With DFT-r2SCAN, we obtain for a C interstitial next to a F interstitial in diamond cubic elemental silicon in Fd-3m (charge -1, Cs symmetry, local vibrational mode: the highest of 3 found about its light atoms) (remark: further local modes may be missing) a wave number within the harmonic approximation of 958 cm⁻¹, a harmonic frequency calculated in the 64-atom host supercell with one k-point of 976 cm⁻¹ and a harmonic vibrational wavenumber after ¹²C → ¹³C isotopic substitution of the defect's C of 927 cm⁻¹.